Calculated properties

compound  case  method  remark  result
amorphous Al2O3 surface bearing 7.2 OH groups per nm²  Mo(CO)6 adsorbed on a full inhibitor layer of HCOOH (bound by HCOOH + OH* → CHO2* + H2O; 4.5 per nm²), less one molecule per cell,, 1.11 nm² cell  r2SCAN+rVV10  one patch of a glass that a learned potential made; the slab has a lower form  shortest adsorbate–surface O–Al distance (O of the adsorbate, Al of the surface) 2.70 Å; height of the precursor's Mo relative to the undisturbed layer's topmost non-H atom 1.0 Å; Q_Bader(adsorbate) -0.02 e
low-density a-InGaZnO4 (ρ = 5.53 g/cm³)  Zn atom (neighbours O at 1.84 and 1.86 Å; nearest metal Ga at 2.56 Å; 1.8 Å from the defect) at an O vacancy (charge +1; the missing O was bonded to 2 Ga and 2 Zn; nearest metals Zn at 1.8 Å, Ga at 2.1 Å, Ga at 2.4 Å, Zn at 2.6 Å and Ga at 3.1 Å)  HSE06 on r2SCAN geometries  a learned potential made the glass; this form is never the stable one in HSE06  s contribution to the local spin moment in the PAW sphere 0.044 electrons; p-electron spin moment of the atom within its PAW sphere 0.064 electrons; on-site d spin population (PAW sphere) 0.029 electrons
H2 adsorbed on the clean Cu2O(111) surface  coverage 0.81 per nm², intact  rev-vdW-DF2//r2SCAN+rVV10  distant slab atoms move, so it may depend on the cell's size; the surface is metastable, as it has a lower form  adsorption energy, defined as E(adsorbate/surface) − E(surface) − E(free adsorbate) -0.34 eV
Mo(C6H6)2(g) + 4 Si2Cl6(g) → MoSi2(s) + 2 C6H6(g) + 6 SiCl4(g)  -  CCSD(T) with measured sublimation enthalpies and rev-vdW-DF2's formation energy of the solid  -  change in enthalpy on reaction, ΔH, at 298 K -4.04 eV
rutile TiO2 with 1 Ti replaced by Y and 1 by Sb in a supercell of 8 formula units  lowest arrangement found, stress-free, space group C2, the ideal rutile cell's axes a ≤ b  DFT-LDA  the same calculation in PBEsol on the r2SCAN+rVV10 structure missed its lab check  ε∞ along a 6.06; relative permittivity at optical frequencies for E ∥ b 6.06; high-frequency dielectric constant along c 6.84
pair of neutral Sr and Te atoms in vacuum  lowest electronic state found, relative to the separate atoms  scalar-relativistic ωB97M-V  not checked against measurements  interaction energy at a separation of 0.3 Å 11504.7 eV; interaction energy at a separation of 0.35 Å 7891.0 eV; interaction energy at a separation of 0.4 Å 5440.4 eV; interaction energy at a separation of 0.45 Å 3869.7 eV; interaction energy at a separation of 0.5 Å 2855.9 eV; interaction energy at a separation of 0.6 Å 1662.9 eV
formation of the Hf(NCO)⁺/NCO⁻ ion pair in electron collisions with free Hf(NCO)2 molecules  -  r2SCAN-D4//ωB97X-D3(BJ)  not checked against measurements  thermochemical reaction threshold ΔE(0 K) 8.64 eV
amorphous oxide of Ga and Zn in the atomic ratio 1:5  O atom (bonded to 3 Zn at 1.90 to 1.94 Å) (the higher in coupling of 2 such), defect-free, quenched sample 1  HSE06 on r2SCAN geometries  such values missed their lab check; a learned potential made the glass  ¹⁷O NMR quadrupolar coupling parameter C_Q 4.66 MHz
pair of neutral Rb and Te atoms in vacuum  lowest electronic state found, head-on collision, by centre-of-mass energy  scalar-relativistic LDA  not checked against measurements  r_min at 1 eV 2.211 Å; r_min at 3 eV 2.084 Å; r_min at 10 eV 1.839 Å; r_min at 30 eV 1.552 Å; r_min at 100 eV 1.230 Å; r_min at 300 eV 0.947 Å
a vacancy of Pb at the head-to-tail 90° domain wall on (101) in tetragonal PbTiO3  charge -2, defect at (0, 0, 0) of the non-polar parent's cell, one defect per 89 Å² of wall  r2SCAN on r2SCAN+rVV10 geometries  not checked against measurements; the periodic cell distorts the wall's potential step; uncorrected for its images' field, which can attract the wall; a lower bound  Ea for domain-wall motion past the defect (overall, easy direction) 0.161 eV; overall energy barrier for the domain wall to pass the defect, harder direction 0.256 eV
gas-phase DEA reaction GaOI + e⁻ → GaO⁻ + I  -  B2GP-PLYP-D3(BJ)//ωB97X-D3(BJ)  not checked against measurements  thermochemical reaction threshold ΔE(0 K) 0.08 eV
gas-phase reaction ZrBr4 + NH3 → ZrBr3(NH2) + HBr  -  PBE0-D3(BJ)  not checked against measurements  reaction enthalpy ΔHr at T = 298 K 80.4 kJ mol⁻¹; entropy of reaction at 298 K and 1 bar 36 J/(mol K)
phosphosilicate glass (PSG) with P:Si = 1:8 (Si32P4O74 model)  one Ne atom, at one cell's bottleneck, in a ring of 6 Si and 6 O atoms, centred 2.25 Å from the nearest atom of the undisturbed glass, closest contact Ne to O 2.46 Å  transition-state theory on r2SCAN+rVV10  not checked against measurements; the glass is a bond-switching model; the top is approximate, as no saddle converged; uncertain by an order of magnitude or more; a real film may be far more permeable  log10 P at 25 °C for that cell (dilute-gas permeability P in mol/(m·s·Pa)) -22.2; log10 P at 200 °C for that cell (dilute-gas permeability P in mol/(m·s·Pa)) -19.2; log10 P at 400 °C for that cell (dilute-gas permeability P in mol/(m·s·Pa)) -17.6; log10 P at 900 °C for that cell (dilute-gas permeability P in mol/(m·s·Pa)) -16.0
gaseous Cu(acac)(C2H4)  name: (acetylacetonato)(ethylene)copper  r2SCAN-D4//ωB97X-D3(BJ)  not checked against measurements; an electronic state is unsure  IP_vert 7.79 eV
HfSiO4 on Si(001)  O atom (bonded to 2 Si at 1.64 to 1.66 Å with an angle of 141°; 4.2 Å from the defect's centre; 0.1 Å into the Si from the interface) at a Si dangling bond (backed by three Si) (charge -1; 0.3 Å into the Si from the interface) in a stack  r2SCAN ΔSCF on HSE06 geometries  atoms' shifts narrowly missed their lab check; one small model of the interface; includes this model's interface dipole  O 1s chemical shift from the average binding energy in the bulk-like region of the amorphous HfSiO4 in the absence of the defect -0.69 eV
freestanding (001) film of orthorhombic TiO2 (brookite, space group Pbca) with a thickness of 6 cation layers  indexed on a 9.2 × 5.4 × 5.1 Å cell, at +2% biaxial strain, bare  one-shot HSE06 on r2SCAN+rVV10 orbitals and geometries  this method missed its lab check; the k-mesh can miss a band edge  IP (bulk VBM, average of both sides) 8.19 eV